| Formula | Symmetry | Case | Functional | Result |
|---|---|---|---|---|
| tetragonal Cr$_{3}$MnAl$_{2}$ | P4mm, tetragonal | - | r2SCAN | formation enthalpy -0.1 eV per atom |
| A15 Nb$_{3}$Ge | - | (1 1 1) slab | r2SCAN | work function Φ 3.8 eV |
| orthorhombic SrPbTi$_{2}$O$_{6}$ | Amm2, orthorhombic | - | HSEsol | formation enthalpy -2.9 eV per atom |
| tetragonal Fe$_{4}$Zn$_{5}$ | I4/mmm, tetragonal | - | r2SCAN | net spin moment 1.2 μB/atom |
| monoclinic Dy$_{2}$NiPtO$_{6}$ | P2$_{1}$/c, monoclinic | - | r2SCAN+U | cell volume per atom 11 Å³ per atom |
| tetragonal Ti$_{5}$Zn$_{2}$Al | I4/mmm, tetragonal | - | r2SCAN | formation enthalpy -0.3 eV per atom |
| Bi3Te2S2 | C2/m | - | r2SCAN, from the Fermi surface | direction-averaged plasma frequency 2.91 eV |
| hexagonal YZnSn | P6$_{3}$/mmc, hexagonal | (10$\bar{1}$2) slab | r2SCAN | specific surface energy 1.3 J m⁻² |